P21/c ZrO2 co-doped with 6.25% La and 3.12% Si on the cation sublattice, charge-compensated by vacancies on 1.56% of O sites (stress-free, Zr29La2SiO63 SQS supercell, one configuration) was studied in r²SCAN+rVV10 (remark: not checked against measurements; the monoclinic phase is strongly distorted), where its theoretical bandgap (counting any defect levels) equals 4.36 eV.

Within B2GP-PLYP-D3(BJ)//ωB97X-D3(BJ), the gas-phase dissociative electron attachment e⁻ + SnH(NMe2) → Sn(NMe2)⁻ + H (remark: not checked against measurements) is found to have a thermochemical threshold at 0 K of 2.04 eV.

Within harmonic transition-state theory on r²SCAN+rVV10//rev-vdW-DF2, splitting of Si3H8* into SiH3SiH2* + SiH3* on the mixed cobalt/silicon-terminated CoSi(100) surface (remark: the same calculation in rev-vdW-DF2 missed its lab check on barriers; an adsorbate has partly split; it probably has a faster way to split; the slab's lower magnetic state isn't used) is found to have a log10(k1/s⁻¹), forward step, T = 200 °C of 7.6, a log10(k1/s⁻¹), forward step, T = 300 °C of 8.5 and a log10(k1/s⁻¹), forward step, T = 400 °C of 9.2.

Within PBEsol on rescaled r²SCAN geometries, cleavage through a sheet of As on Rh sites in the (111) plane of Rh in Fm-3m (4.0 As per nm² or 1 per 4 primitive cells of the plane, neutral cell, cut between atomic planes 2.19 Å apart) (remark: not checked against measurements) is found to have a relaxed cleavage energy (sum over both faces) of 4.05 J/m2.

ZB AlN containing 12.5% zinc and 4.17% molybdenum (cation basis) (stress-free, Al40Zn6Mo2N48 SQS supercell, one configuration) was studied in DFT (PBEsol) (remark: not checked against measurements), where its a lattice parameter equals 4.419 Å.

Within HSE06 on r²SCAN geometries, a Zn atom (neighbours O at 1.94, 1.95, 1.98 and 2.17 Å; nearest metal In at 3.10 Å; 2.6 Å from the defect) at interstitial H (charge +1; as a hydroxyl; nearest metals Ga at 2.5 Å, Ga at 2.6 Å, Zn at 2.6 Å, In at 2.7 Å and Ga at 2.9 Å) in low-density amorphous InGaZnO4 (5.24 g/cm³) (remark: such values missed their lab check; a learned potential made the glass) is found to have a ⁶⁷Zn quadrupolar coupling constant C_Q of 20.2 MHz and a η (EFG) of 0.44.

Within HSE06 hybrid DFT, interstitial H in amorphous In-Ga-Zn oxide (In:Ga:Zn = 3:2:1) (174-atom sample no. 3) (remark: a learned potential made the glass; not checked against measurements; the RPA puts such levels lower in energy) is found to have a depth of the (+1/-1) level below the conduction band edge with each charge state at its most stable site and only the hydride counted at -1 of -1.14 eV and a defect level +1/-1 below EC (positive = below the CBM), with each charge state at its minimum-energy site of -0.89 eV.

Within r²SCAN on HSE06 geometries, V_Y in cubic Y2O3 (charge -2, spin 1/2, on the Y site with 6 O at a mean 2.28 Å, about C1 symmetry, nucleus: O with 3 Y at 2.15 to 2.20 Å, 3.2 Å from the atom with the most spin) (remark: this charge is never the stable one) is found to have an oxygen-17 quadrupole coupling constant (QCC) of -1.84 MHz and an integrated spin magnetization in the atom's Voronoi volume of 0.043 electrons.